When As on Si's site next to a vacancy of Si in diamond cubic Si in Fd-3m (net spin 1 μB at charge 0 and 0 μB at charge -1) is calculated with HSE06 (remark: the spin is unsure; such energies were too low in their lab check), the vertical emission energy if radiative (electron capture at charge 0) is 0.07 eV, the vertical photoionization energy (electron release from charge -1) is 0.64 eV, the vertical emission energy if radiative (hole capture at charge -1) is 0.50 eV and the vertical photoionization energy (hole release from charge 0) is 1.07 eV.
When the Ir_Hf defect in baddeleyite-type hafnium dioxide (net spin 0 μB at charge -1 and 1 μB at charge -2) is calculated with r2SCAN (remark: a lower electronic state was found; one charge is never the lowest (negative U); the host also self-traps holes; such energies were too low in their lab check), the vertical emission energy if radiative (hole capture at charge -2) is 0.76 eV.
When the Pd_Si defect in alpha-quartz silicon dioxide in No. 154 (net spin 2 μB at charge 0 and 1 μB at charge -1, in a metastable form at charge -1) is calculated with HSE06 (remark: the spin is unsure; a lower state was found; such energies were too low in their lab check), the vertical emission energy if radiative (electron capture at charge 0) is 3.74 eV, the vertical photoionization energy (electron release from charge -1) is 5.99 eV, the vertical emission energy if radiative (hole capture at charge -1) is 1.83 eV and the vertical photoionization energy (hole release from charge 0) is 4.08 eV.
When the (V_N–Si_N) defect complex in β-trisilicon tetranitride (on the N site with 3 Si neighbours at a mean 1.74 Å and the N site with 3 Si neighbours at a mean 1.74 Å, net spin 1 μB at charge -1 and 0 μB at charge -2) is calculated with HSE06 (remark: one charge is never the lowest (negative U); such energies were too low in their lab check), the vertical emission energy if radiative (electron capture at charge -1) is 1.43 eV, the vertical photoionization energy (electron release from charge -2) is 2.95 eV, the vertical emission energy if radiative (hole capture at charge -2) is 2.82 eV and the vertical photoionization energy (hole release from charge -1) is 4.33 eV.
When the Hg_Ga defect in gallium(III) nitride (net spin 2 μB at charge +1 and 1 μB at charge 0) is calculated with HISS (remark: such values missed their lab check), the vertical emission energy if radiative (electron capture at charge +1) is 2.92 eV and the vertical photoionization energy (hole release from charge +1) is 1.14 eV.
When the Au_Si defect in 4H-carborundum in No. 186 (on the hexagonal site of Si, net spin 3 μB at charge 0 and 2 μB at charge -1) is calculated with HISS (remark: such values missed their lab check), the vertical emission energy if radiative (electron capture at charge 0) is 1.56 eV, the vertical photoionization energy (electron release from charge -1) is 2.13 eV, the vertical emission energy if radiative (hole capture at charge -1) is 1.55 eV and the vertical photoionization energy (hole release from charge 0) is 2.12 eV.
When the As_O defect in monoclinic gallia (on the O site with 4 Ga neighbours at a mean 2.01 Å, net spin 1 μB at charge +4 and 0 μB at charge +3) is calculated with DD-r2SCAN (remark: it has rearranged away from the named sites; one charge is never the lowest (negative U); an unsure charge correction; the host also self-traps holes; such values missed their lab check), the vertical emission energy if radiative (hole capture at charge +3) is 0.81 eV and the vertical photoionization energy (hole release from charge +4) is 4.09 eV.
We ran DD-r2SCAN on Ag on Ti's site in rutile TiO2 in P42/mnm (net spin 0 μB at charge -1 and 1 μB at charge -2, in a metastable form at charge -2) (remark: the spin is unsure; a lower electronic state was found; depends on the cell's size; such values missed their lab check) and found that its vertical emission energy if radiative (electron capture at charge -1) is 1.21 eV and its vertical photoionization energy (electron release from charge -2) is 3.24 eV.
We ran r2SCAN on the F_i defect in indium gallium zinc oxide in No. 10 (with its cations ordered, net spin 2 μB at charge +1 and 1 μB at charge 0, in a metastable form at charge 0) (remark: the same atoms are lower as another defect; one charge would lose its carrier to a band; such energies were too low in their lab check) and found that its vertical emission energy if radiative (electron capture at charge +1) is 1.56 eV and its vertical photoionization energy (hole release from charge +1) is 0.23 eV.